Calculations on the recoil ejection of SiCl3 from the surface of bare buckled-dimer Si(100)-p(2×2) + Cl (10.2 nm⁻²) (individual trajectory after a 3.347 eV surface-normal kick toward the vacuum on SiCl3 as a whole, linked to the slab by 1 Si–Si bond, its Si located 1.03 Å below the uppermost atom, 1.18 nm² cell at 0 K) with r2SCAN molecular dynamics yield a maximum restoring force on SiCl3 of 2.04 eV/Å, a SiCl3 displacement along the outward normal at peak force of 0.930 Å, a SiCl3 exit angle relative to the normal as it clears the surface of 19 deg, an in-plane translational energy of SiCl3 on leaving the surface of 0.02 eV, an internal kinetic energy of SiCl3 at the moment of escape of 0.06 eV and a substrate kinetic energy as SiCl3 escapes from the surface of 0.31 eV.